Calculations on PtPdSi (Pm) with RPBE yield a density of states within about 0.2 eV of the Fermi energy of 0.212 states/eV per atom.
Calculations on orthorhombic TaOSe (Cmmm, no. 65) with DFT-LDA yield a density of states within about 0.2 eV of the Fermi energy of 0.493 states/eV per atom.